[r2SCAN] substitutional W on the Ru site at the Σ3 (111)[11̄0] symmetric tilt grain boundary of CsCl-type RuAl, most stable site, one solute atom per 0.62 nm²: distance from the W solute to the nearest Ru atom = 2.38 Å, distance from the W solute to the nearest Al atom = 2.60 Å, q_Bader of the W solute = -0.02 e, Hirshfeld spin moment of the W solute = 0.00 μ_B, site volume of the W solute from Voronoi tessellation = 13.9 Å3